DFT results

[a collision-limit estimate on CCSD(T)//PBE0-D3(BJ)] gas-phase reaction AlMe2(NHtBu) → AlMe2 + NHtBu (remark: not checked against measurements): log10 of an upper bound on the high-pressure rate constant in s⁻¹ (200 °C) = -27.6, log10 of an upper bound on the high-pressure rate constant in s⁻¹ (300 °C) = -19.3, log10 of an upper bound on the high-pressure rate constant in s⁻¹ (400 °C) = -13.5
[a collision-limit estimate on PBE0-D3(BJ)] gas-phase reaction AuCl(NH3) → AuCl + NH3 (remark: not checked against measurements): log10 of an upper bound on the high-pressure rate constant in s⁻¹ (200 °C) = -3.6, log10 of an upper bound on the high-pressure rate constant in s⁻¹ (300 °C) = 0.1, log10 of an upper bound on the high-pressure rate constant in s⁻¹ (400 °C) = 2.6
[a collision-limit estimate on ωB97M(2)//PBE0-D3(BJ)] the gas-phase reaction SiH3Et → SiH3 + Et (remark: not checked against measurements): log10 of an upper bound on the high-pressure rate constant in s⁻¹ (200 °C) = -20.5, log10 of an upper bound on the high-pressure rate constant in s⁻¹ (300 °C) = -13.6, log10 of an upper bound on the high-pressure rate constant in s⁻¹ (400 °C) = -8.8
[a collision-limit estimate on PBE0-D3(BJ)] gas-phase reaction InMe2(StBu) → InMe2 + StBu (remark: not checked against measurements): log10 of an upper bound on the high-pressure rate constant in s⁻¹ (200 °C) = -14.4, log10 of an upper bound on the high-pressure rate constant in s⁻¹ (300 °C) = -8.5, log10 of an upper bound on the high-pressure rate constant in s⁻¹ (400 °C) = -4.3